bromine-passivated Si(100)-2×1 surface with one bromine atom on each dimer atom, etch step F2(g) → F (on a further Br) + F (on the site's neighbour Br), with the surface's Si-Br parted (the first reaction of F2 near the Si-Si back bond of (*Si)2SiBr2; once the site has reacted with 1 Br2), 1.18 nm² supercell; HSE06-D3(BJ)//r²SCAN+rVV10 (remark: includes the strain of a crowded layer; its k-points omit Γ, so the gap may be too wide; one ligand starts as a bridge to another atom); theoretical electronic gap of the starting thin slab model, counting surface states: 1.85 eV; pre-reaction highest occupied energy level of the slab with respect to vacuum: -6.13 eV; vacuum-referenced lowest unoccupied eigenvalue of the slab prior to the step: -4.28 eV; theoretical energy gap Eg of the thin slab with its surface states after reaction, before product desorption: 1.98 eV
(2×1)-reconstructed Si0.5Ge0.5(100) surface with each dimer atom terminated by one fluorine atom, etch step (*Ge)(*Si)(*SiF)GeF + H(g) → (*Ge)(*SiF)GeHF + *Si• (H• breaking the Ge-Si back bond, from the Ge side), at a site with one Ge that starts bonded to F at 1.75, Si at 2.40, Si at 2.47 and Ge at 2.44 Å, whose 2.40 Å bond breaks, 1.22 nm² cell; HSE06-D3(BJ)//r²SCAN+rVV10 (remark: its k-points omit Γ, so the gap may be too wide; one random arrangement of the alloy); theoretical electronic gap of the starting thin slab model, counting surface states: 1.82 eV; pre-reaction highest occupied energy level of the slab with respect to vacuum: -7.38 eV; vacuum-referenced lowest unoccupied eigenvalue of the slab prior to the step: -5.55 eV; theoretical energy gap Eg of the thin slab with its surface states after reaction, before product desorption: 1.05 eV